Calculated properties

CCSD(T)//PBE0-D3(BJ) run on gas-phase reaction Ni(allyl)(hfac) → Ni(allyl) + hfac, hfac: hexafluoroacetylacetonato (remark: not checked against measurements; the program warned about an electronic state; a large T1 diagnostic) finished: bond dissociation enthalpy, ΔH_298 = 523.9 kJ/mol
PBE0-D3(BJ)//ωB97X-D3(BJ) run on the product complex of the gas-phase protolysis WCl5 + N2H4 → W(NH2NH)Cl4 + HCl, doublet (remark: not checked against measurements; strong spin-orbit coupling is left out) finished: relative enthalpy at 298 K (vs. separated reactants) = -73.8 kJ/mol
RPBE on r2SCAN+rVV10 geometries run on lone strontium adatom on suspended monolayer 1H-MoS2 with a molybdenum monovacancy (remark: not checked against measurements; leaving the opening costs more) finished: through-sheet diffusion barrier from where the atom lands = 1.10 eV
r2SCAN+rVV10 run on shorted MIM capacitor with a wurtzite Al0.67Sc0.33N(0001) dielectric and Pt(110) electrodes, thickness 8 cation planes, cation-ordered alloy (zigzag chains of the less abundant cation), fcc-Pt strained in plane to the ferroelectric, atomically sharp interfaces, monodomain (remark: the same calculation in HSE06 missed its lab check; the electrode is strained by up to 6.5%) finished: n-type Schottky barrier with polarisation pointing away from the interface = 1.97 eV, electron barrier height for polarization directed toward the interface = 1.81 eV, hole SBH at the interface on the tail side of the polarization vector = 1.24 eV, hole Schottky barrier height with polarization pointing toward the interface = 1.40 eV
optB88-vdW//rev-vdW-DF2 run on the reaction SiF2I2* → SiF2I* + I* on Si-terminated C54-TiSi2(111) (remark: the same calculation in rev-vdW-DF2 missed its lab check) finished: activation energy from the adsorbed reactant = 0.22 eV, E_TS − E(gas-phase reactant) = -0.36 eV
ωB97M(2)//PBE0-D3(BJ) run on gas-phase reaction SiH3(GeH3) → SiH2 + GeH4 finished: 298 K reaction enthalpy = 238.6 kJ/mol
rev-vdW-DF2 run on Mo(PF3)6/CH3CH(CH3)OH process for Mo, Mo(PF3)6(g) + 18 CH3CH(CH3)OH(g) → Mo(s) + 18 CH3C(CH3)O(g) + 6 PH3(g) + 18 HF(g) (remark: this method missed its lab check, putting depositions too far uphill) finished: E_elec(products) − E_elec(reactants) = 24.67 eV, Gibbs free energy change at 200 °C for gaseous reactants and products each at 1 bar = 3.34 eV, Gibbs free energy change at 300 °C for gaseous reactants and products each at 1 bar = -0.42 eV, Gibbs free energy change at 400 °C for gaseous reactants and products each at 1 bar = -4.18 eV
HSE06-D3(BJ)//r2SCAN+rVV10 run on amorphous Si3N4, surface groups: 4.3 NH2/nm² + 4.3 NH/nm², reaction Mo(cht)(CO)3 → Mo(cht)(CO)2* + CO (Mo(cht)(CO)3 = tricarbonyl(cycloheptatriene)molybdenum) at a full inhibitor layer of butanal (bound by butanal → C4H8O*; 0.9 per nm²), cell footprint 1.16 nm² (remark: not checked against measurements; its edge-sharing tetrahedra may be unusually reactive; one patch of a glass that a learned potential made; the slab has a lower form) finished: ΔE_rxn (separated reactants → adsorbed products) = -0.23 eV, overall energy change of reaction from isolated reactants to isolated products = 0.03 eV
LAK on r2SCAN geometries run on amorphous Ga-Zn-O with Ga:Zn = 5:1, O atom (bonded to 2 Ga and 1 Zn at 1.84 to 2.03 Å) (the lower in coupling of 2 such), melt-quench model no. 2, without defects (remark: such values missed their lab check; a learned potential made the glass; the sign means little, as η is near 1) finished: ¹⁷O quadrupole coupling C_Q (eQV_zz/h) = -5.15 MHz
DD-PBE0 run on oxygen vacancy in amorphous In–Ga–Zn–O (In:Ga:Zn = 4:1:1), realization no. 1 of the 174-atom cell, electron chemical potential at the CBM, atomic reference ½O2 (remark: a learned potential made the glass; not checked against measurements; corrected for the glass's own relaxation) finished: formation energy at the most stable site in charge state +2 = 1.82 eV
r2SCAN+rVV10 run on α-AlF3(01-12) with one extra AlF3 formula unit, reaction Al* + F* + H(Me2amd)(g) → Al(Me2amd)* + HF(g) (Me2amd = N,N'-dimethylacetamidinate) at the added Al atom (originally bonded to 5 F), simulation cell with a 1.92 nm² cross-section parallel to the surface (remark: not checked against measurements; a state may be metastable) finished: ΔE_uptake of the ligand = 0.02 eV
r2SCAN run on amorphous In-Ga oxide (In:Ga = 3:1), hydroxyl's O at an O vacancy holding two H (charge +2) (remark: such values missed their lab check; a learned potential made the glass; some sites include a lasting rearrangement of the glass) finished: ¹⁷O C_Q magnitude (mean of 4 sites) = 5.32 MHz, ¹⁷O NMR quadrupolar coupling magnitude abs(C_Q), lowest of 4 sites = 4.51 MHz, maximum magnitude of the ¹⁷O quadrupolar coupling constant C_Q over 4 sites = 6.27 MHz, 1σ variation over 4 sites in the unsigned ¹⁷O NMR quadrupolar coupling C_Q = 0.72 MHz